Computed values

compound; case; theory; remark; result
SiH₃N(CH₃)₂* dissociation into SiH₂N(CH₃)₂* and H* on the Si-terminated (112) surface of tetragonal MoSi₂ with 14.5 preadsorbed F atoms per nm²; slab cell with a surface area of 1.24 nm²; harmonic transition-state theory on optB88-vdW//rev-vdW-DF2; "the same calculation in rev-vdW-DF2 missed its lab check on clean surfaces' barriers; the layer has a lower arrangement that the search missed; the barrier may be too high, as the path starts above the reactants' lowest state; the surface itself rearranges; the layer rearranges into a higher form than its reference, and a lower one may exist; may include a further rebuilding of the surface; may be too fast, as any rise to the separated fragments isn't counted"; log₁₀ of the reaction probability per gas-surface collision at 300 °C, without blocking by the layer -8.3
amorphous InGaZnO_x (In/Ga/Zn molar ratio 1/1/4); "O atom (bonded to 2 In, 1 Ga and 1 Zn; 3.88 Å from the defect) at an O vacancy with one H 3.0 Å away (charge -1; as H on metal; the missing O was bonded to 1 In and 2 Zn; the metals nearest to the vacant site are In at 1.5 Å, Zn at 1.7 Å, Zn at 2.6 Å, Ga at 3.1 Å and Zn at 3.1 Å)"; LAK on r²SCAN geometries; "such values missed their lab check; a learned potential made the glass; metals trap two of the electrons, and in HSE06 such forms are almost never as stable as charge +1; the sign means little, as η is near 1"; ¹⁷O QCC (C_Q) 2.72 MHz